Simulation summary

r2SCAN+rVV10 predicts that monoclinic CuHfTaTe5 [#12] (no spin) has a volume of 28.5 A^3/atom.

r2SCAN predicts that trigonal Al3O4 [#164] has a volume of 11.7 A^3/atom.